Ca3 In1 (Fm-3m) by the RPA on formation and cohesion (on PBEsol's orbitals) (remark: from fcc In) → random-phase-approximation (RPA) formation energy -0.18 eV/atom